{"formula": "Au1 Sn4", "case": "(010)-oriented film, approx. thickness 12 Å, In instead of the outermost Sn", "xc": "DFT-PBEsol", "avg. NN distance rNN [Å]": 2.850, "thickness excluding van der Waals radii [Å]": 8.830, "shortest interatomic distance between a substituted site and the remainder of the film [Å]": 2.891}